Within optB88-vdW, cubic Sr2ScNbO6 (space group Fm-3m, cubic) (remark: doubtful) is found to have a hole mass (harmonic mean over directions) of 1.280 m_e.
Cd2Mg4S5Se (space group R3m) was studied in PBEsol, where its hole mass (harmonic mean over directions) equals 0.593 m_e, its shear modulus (Hill average) equals 17.21 GPa, its Young's modulus (Hill average) equals 46.89 GPa, its elastic constant C11 equals 82.79 GPa and its elastic constant C12 equals 48.90 GPa.
Within rVV10, rhombohedral ScAs3Se2Te4 (space group R3m, rhombohedral) is found to have a hole mass (harmonic mean over directions) of 0.327 m_e.
Within r2SCAN+D3(BJ), Ca4MgZnO6 (space group C2/m) (remark: doubtful) is found to have a hole mass (harmonic mean over directions) of 1.550 m_e.
Y2OS2 (space group Cmc21) was studied in r2SCAN+D3(BJ) (remark: doubtful), where its hole mass (harmonic mean over directions) equals 1.369 m_e.
Ba2Ga2Al2Se7S (space group Cm) was studied in LDA (remark: doubtful), where its hole mass (harmonic mean over directions) equals 0.605 m_e.
tetragonal Ga4AsPSb2 (space group I-4, tetragonal) was studied in HSE12, where its hole mass (harmonic mean over directions) equals 0.186 m_e, its shear modulus (Hill average) equals 44.10 GPa, its Young's modulus (Hill average) equals 108.7 GPa, its highest zone-centre vibration of the computed cell equals 351.1 cm⁻¹, its energy of mixing from Ga2AsSb and Ga2PSb in the I-42d structure equals 1.188 meV/atom and its Poisson's ratio (Hill average) equals 0.232.
Within PBEsol, rhombohedral Mg6HgO7 (space group R-3m, rhombohedral) (remark: doubtful: two programs disagree under PBEsol) is found to have a hole mass (harmonic mean over directions) of 7.967 m_e.